Computed values

We ran OFR2 on the (100) surface of SrPd2ZnAl [I-4m2] (4.2 Å film) and found that its work function is 3.4 eV. We ran DFT (PBEsol) on a (10-11) film of HfB2 (hafnium diboride) (ca. 15 Å thick, outermost hafnium exchanged for vanadium) and found that its average DOS within approximately ±0.2 eV of the Fermi level is 0.212 states/eV per atom. When the (100) surface of Ca2PtAu [P21/m] (10.8 Å film) is calculated with HSE06 hybrid DFT, the theoretical VBM–CBM gap is 0.0 eV. We ran HISS on the point defect S_{Cl} in Bi1 Cl6 Co1 Tl1 [P312, #149] (site fraction 1/18) (remark: doubtful) and found that its theoretical largest spacing between adjacent energy levels near the Fermi level is 2.381 eV.